crystal, symmetry, case, method, remark, result
tetragonal AgIn3Sb2Te2, "P-4m2, No. 115", "(001) plane strained biaxially by +3%, remaining dimensions unchanged", GAM, -, E_strained − E_unstrained 12.33 meV atom⁻¹; avg. in-plane stress (+ = tension) 1.688 GPa
rhombohedral Pb3Sn2Se4Te, "R3m, No. 160", "[0001], [1-100] shear strain component = +4.5%", LDA, -, E_strained − E_unstrained 8.822 meV atom⁻¹; stress in shear 2.287 GPa
tetragonal Mg2CdZnO4, "I-42m, No. 121", +0.8% (001) biaxial strain, r²SCAN, -, E_strained − E_unstrained 0.408 meV atom⁻¹; avg. in-plane stress (+ = tension) 0.628 GPa
Ga3VO7, R3m, +2% biaxial strain in the (11-20) plane, PET-OMat-S (machine-learned potential), -, E_strained − E_unstrained 6.380 meV atom⁻¹; avg. in-plane stress (+ = tension) 4.092 GPa
tetragonal MgCd4O5, "I4/m, No. 87", +1% (100) biaxial strain, r²SCAN, -, E_strained − E_unstrained 1.676 meV atom⁻¹; avg. in-plane stress (+ = tension) 2.123 GPa
tetragonal VIr2Zn, "P4/mmm, No. 123", +2% (001) biaxial strain, PBEsol, doubtful, E_strained − E_unstrained 8.564 meV atom⁻¹
tetragonal rutile SnO2, -, "(110) plane strained biaxially by -3%, remaining dimensions unchanged", rigid-ion Morse (force field), -, E_strained − E_unstrained 41.25 meV atom⁻¹; avg. in-plane stress (+ = tension) -19.92 GPa
tetragonal CdSe, "P4_2/mnm, No. 136", "[110], [001] shear strain component = +2.4%", PBEsol, -, E_strained − E_unstrained 0.598 meV atom⁻¹; stress in shear 0.271 GPa